Calculated properties

## Hf3ZrC2 [R-3m]
r²SCAN+rVV10 results
enthalpy of formation: -0.7 eV per atom

## InPt5Si [P4/mmm, #123]
r2SCAN results
enthalpy of formation: -0.6 eV per atom

## Nb8La3O24 [Pmm2, #25]
r2SCAN results
enthalpy of formation: -3.1 eV per atom

## ZnNaRbP2O7 [P21/c, #14]
r2SCAN results
enthalpy of formation: -2.4 eV per atom